free pair of neutral aluminum and technetium atoms, lowest electronic state found, relative to the separated-atom limit by scalar-relativistic PBE0 (remark: not checked against measurements) => V(r = 0.5 Å) 1078.6 eV, V(r = 0.6 Å) 606.5 eV, V(r = 0.7 Å) 370.1 eV, V(r = 0.8 Å) 236.4 eV, V(r = 0.9 Å) 152.5 eV, V(r = 1 Å) 97.60 eV
peracetic acid oxidation of the Si–H bond of the Si model cluster Si(SiH3)2(OH)–H in aqueous solution, 3 more waters included explicitly, 1 mol dm⁻³ etchant, oxidation proceeds stepwise by ωB97M-V/SMD//B3LYP-D4 (remark: this method missed its lab check) => reactant-complex free energy at 25 °C, referenced to the free reactants 16.6 kJ/mol, G_rel of the 1st TS (forming Si–O bond, 25 °C, zero at separated reactants) 83.1 kJ/mol, ΔG(INT1, adduct) at 25 °C relative to separated reactants 67.9 kJ/mol, G(TS2, 2 H transfers) − G(separated reactants) at 25 °C 68.8 kJ/mol, ΔG of the second intermediate vs. separated reactants (adduct, 25 °C) 30.2 kJ/mol, Gibbs energy of the third transition state relative to the separated reactants (H-O forms, Si-H breaks, O-O breaks and 3 H transfers, 25 °C) 97.9 kJ/mol
NO on the (10-15) surface of ruthenium by rev-vdW-DF2 (remark: this method missed its lab check on binding energies) => adsorption Gibbs free energy ΔG_ads(T, p) at T = 200 °C and p = 10 Pa, harmonic approximation -1.96 eV, adsorption Gibbs free energy ΔG_ads(T, p) at T = 300 °C and p = 10 Pa, harmonic approximation -1.70 eV, adsorption Gibbs free energy ΔG_ads(T, p) at T = 400 °C and p = 10 Pa, harmonic approximation -1.44 eV
Ag (Fm-3m), Sb on Ag's site at the intrinsic stacking fault on (111) by r2SCAN (VASP) (remark: not checked against measurements) => segregation energy at the site closest to the fault plane (negative = bound) -0.054 eV
non-crystalline sp² BN, one Xe atom, at the migration bottleneck of one model cell, inside a ring containing 8 B and 8 N, centre 2.3 Å from the nearest atom of the guest-free glass, minimum guest–host distance 2.69 Å (Xe–B) by PBE0-D3(BJ) on r2SCAN+rVV10 geometries (remark: not checked against measurements; the glass is a bond-switching model) => activation energy of permeability (peak of the lowest-barrier path across the glass, gas-phase reference) 4.10 eV, diffusion barrier (highest point on the lowest-barrier path through the glass, relative to the lowest-energy site) 3.41 eV
amorphous In-Ga-Zn oxide (In:Ga:Zn = 2:1:2), O atom (bonded to 2 In, 1 Ga and 1 Zn; 3.45 Å from the defect) at interstitial H (charge +1; as a hydroxyl; nearest metals Ga at 2.3 Å, Ga at 2.3 Å, Zn at 2.7 Å, In at 2.8 Å and Zn at 3.0 Å) by HSE06 on r2SCAN geometries (remark: such values missed their lab check; a learned potential made the glass) => ¹⁷O C_Q 3.41 MHz
amorphous In-Ga-O with In:Ga = 1:1, In atom (bonded to 5 O; 2.94 Å from the defect) at interstitial H (charge +1; as a hydroxyl; nearest metals In at 2.7 Å, In at 2.7 Å, In at 2.9 Å, Ga at 2.9 Å and In at 3.0 Å) by HSE06 on r2SCAN geometries (remark: such values missed their lab check, which had only other elements; a learned potential made the glass; the sign means little, as η is near 1) => indium-115 quadrupolar coupling C_Q 85 MHz
amorphous InGaZnO_x (In/Ga/Zn molar ratio 2/2/1), O atom (bonded to 1 In and 2 Ga at 1.86 to 2.17 Å), defect-free, melt-quenched sample 8 by r2SCAN with semicore states (remark: such values missed their lab check; a learned potential made the glass) => ¹⁷O C_Q 5.62 MHz
amorphous SiO2 (4.1 OH per nm²) that has undergone O-H* + MoOF4 → O-MoOF3* + HF, H2 adsorbed, 1.45 nm² periodic slab model by transition-state theory on ωB97M-V//r2SCAN+rVV10 (remark: not checked against measurements; one patch of a glass that a learned potential made; the slab has a lower form) => Arrhenius activation energy for molecular desorption (250 °C) 0.02 eV, common logarithm of k_des in s⁻¹ for the molecularly adsorbed species leaving intact at 150 °C 12.0, common logarithm of k_des in s⁻¹ for the molecularly adsorbed species leaving intact at 250 °C 12.0, common logarithm of k_des in s⁻¹ for the molecularly adsorbed species leaving intact at 350 °C 12.1, common logarithm of k_des in s⁻¹ for the molecularly adsorbed species leaving intact at 450 °C 12.0
alpha-germanium, Sn interstitial, lowest-energy state along the hop path by DFT-HSE06 (remark: a rival form or path lies close; the same calculation in r2SCAN missed its lab check) => relaxation volume in charge state +2 with the Fermi level at the valence band maximum 34.4 Å³, relaxation volume at charge +2, Fermi level at the bottom of the conduction band 50.6 Å³
an O vacancy with added H near the interface of orthorhombic Hf0.5Zr0.5O2(100) on amorphous SiO2, 0.3 Å into the orthorhombic Hf0.5Zr0.5O2 from interface 1 by HISS (remark: one site in one model; a metastable level in HSE06; the same calculation in HSE06 missed its lab check) => Fermi energy, from the orthorhombic Hf0.5Zr0.5O2 VBM, at which charge states +1 and 0 are equally stable 5.59 eV
amorphous InGaZnO_x (In/Ga/Zn molar ratio 1/3/6), O atom (neighbours Zn at 1.92 Å (which has 5 O), Zn at 1.94 Å (4 O), Zn at 1.99 Å (5 O), Zn at 2.00 Å (5 O); 2.33 Å from the defect) at interstitial H (charge 0; as H on metal; nearest metals Zn at 1.8 Å, Zn at 2.4 Å, Ga at 2.7 Å, Ga at 2.8 Å and In at 3.3 Å) by LAK on r2SCAN geometries (remark: a learned potential made the glass; the structure isn't a minimum in HSE06; this form is never the stable one in HSE06) => s-channel spin population in the atom's projector augmented-wave sphere 0.007 electrons, p contribution to the atom's net spin in its projector augmented-wave (PAW) sphere 0.132 electrons
TiSi2 (Fddd), B trapped at a vacancy of Si, B next to 3 Si and 3 Ti, including the vacancy's formation, B taken from B2H6 with release of H2, removed Si referred to the pure element by r2SCAN+rVV10 on rescaled r2SCAN geometries (remark: not checked against measurements) => heat of solution without zero-point correction 1.91 eV, solution energy including r2SCAN zero-point energy 1.56 eV
reduced-density amorphous InGaZnO4 (ρ = 5.53 g cm⁻³), O atom (bonded to 1 In, 1 Ga and 1 Zn; 3.69 Å from the defect) at interstitial H (charge -1; as a hydroxyl; nearest metals Ga at 2.4 Å, Zn at 2.5 Å, Ga at 2.7 Å, In at 2.9 Å and Zn at 3.0 Å) by DFT-r2SCAN (remark: such values missed their lab check; a learned potential made the glass; metals trap two of the electrons, and in HSE06 such forms are almost never as stable as charge +1; includes a lasting rearrangement of the glass) => ¹⁷O C_Q 4.88 MHz, quadrupolar asymmetry 0.74
gaseous MnCl3⁺, sextet, rearranged, cation of: manganese trichloride by ωB97X-D3(BJ) => distance between the closest pair of manganese and chlorine atoms 2.115 Å
adsorbed N2O on amorphous Al2O3 at an OH coverage of 7.2 groups per nm², not dissociated, surface concentration 0.90E14 cm-2 by rev-vdW-DF2//r2SCAN+rVV10 (remark: not checked against measurements; one small patch, and a learned potential made the glass; the surface is metastable, as it has a lower form) => E_slab+ads − E_slab − E_ads,free -0.37 eV
[Sb(SO4)(OH)(H2O)3]⁰(aq), square pyramidal, singlet, ligand bound by 1 sulfuryl O; ligand, in any protonation state: sulfate by ωB97M-V/SMD//B3LYP-D4 with 12 explicit outer waters => sum of IAO charges on the outer-shell water molecules 0.02 e
wurtzite-structure GaN with 16.7% of its cation sites occupied by Sc, (0001) film, -2% epitaxial strain, one Ga40Sc8N48 SQS supercell by r2SCAN+rVV10 => cell volume per cation 22.94 Å³, c/a ratio 1.663, mean internal coordinate u 0.3737, mean biaxial stress (tension positive) -8.0 GPa
(0001) face of beta-Si3N4 carrying 6.0 NH2 sites and 6.0 NH sites per nm², band of the bend of NH bonded to two Si (the 4th highest in wavenumber of 4 such; one mode per cell) at the reacting site after the step N-HfCl3* + NH3 → N-HfCl2(NH2)* + HCl (earlier: HfCl4 binds at N-H and loses Cl as HCl), slab model with a cell area of 1.5 nm² by rev-vdW-DF2 (remark: not checked against measurements; the product may have lower forms; less sure, as it couples to atoms that were held) => IR intensity per cell with the field normal to the surface 4.8 km/mol
ditungsten nitride (I41/amd), interstitial Cu (Cu_i) diffusion by RPBE on r2SCAN geometries (remark: not checked against measurements; the host's order may not be its lowest) => activation energy for migration within the (001) plane 2.39 eV, Em (3D) 2.50 eV, highest saddle-point energy along the Cu diffusion path relative to bulk Cu 6.21 eV, energy of the true interstitial relative to the lowest-energy configuration, in which it occupies a host site 0.25 eV, diffusion barrier between interstitial sites, excluding paths that rest on a host atom's site 2.25 eV
free pair of neutral cobalt and niobium atoms, lowest electronic state found, relative to the separated-atom limit by scalar-relativistic Hartree-Fock (remark: not checked against measurements) => V(r = 1.2 Å) 40.90 eV, V(r = 1.3 Å) 26.52 eV, V(r = 1.4 Å) 18.07 eV, V(r = 1.5 Å) 13.15 eV, V(r = 1.6 Å) 9.976 eV, V(r = 1.8 Å) 5.494 eV
amorphous HfO2 with 6.7 OH per nm², reaction OH* + pyrrole → NC4H4* + H2O, 1.19 nm² cell, gas at 10 Pa by transition-state theory on HSE06-D3(BJ)//r2SCAN+rVV10 (remark: r2SCAN+rVV10 missed its lab check on sticking probabilities; an approximate top, which may be no true saddle; one patch of a glass that a learned potential made) => Arrhenius activation energy of the reaction from the adsorbed state at 250 °C 0.53 eV, log10 of the forward rate constant from the adsorbed state (s⁻¹) at 250 °C 6.5, log10 kr (reverse reaction, kr in s⁻¹) at 250 °C 11.2, log10 of the reactive sticking coefficient at 250 °C -5.3
AlN(0001) with 3/4 ML NH2 and 1/4 ML NH3 on the top-layer Al atoms, reaction NH2* + butanal → N=C4H8* + H2O, 1.00 nm² periodic slab model by r2SCAN+rVV10 (remark: this method missed its lab check on barriers; a higher saddle may lie on the way; a lower path may exist; a lower, reacted state exists; other bonds change too; the polar slab has an unscreened field) => reaction barrier from the adsorbed state 2.05 eV
3C-silicon carbide (F-43m), Zr incorporated on the C sublattice, charge-neutral defect, Zr relaxed from the lattice site to an interstitial-like position next to a vacancy by DFT-r2SCAN => distance r(Zr–Si) to the 3 nearest Si atoms adjacent to Zr or to its site before relaxation 2.36 Å, Zr–Si bond-stretching force constant k (3 closest Si among the neighbours of Zr and of its original site) 15.8 eV/Å², distance r(Zr–C) to the 3 nearest C atoms adjacent to Zr or to its site before relaxation 2.38 Å, Zr–C bond-stretching force constant k (3 closest C among the neighbours of Zr and of its original site) 5.7 eV/Å², d(Zr–Si) for the 4th closest Si atom among the neighbours of Zr and of its initial site 2.73 Å, Zr–Si stretching force constant for the 4th nearest Si among the neighbors of Zr and of its initial site 5.3 eV/Å²